According to optB86b-vdW, Ni5Sn2 [P4/mmm] has a volume of 14 Å^3/atom.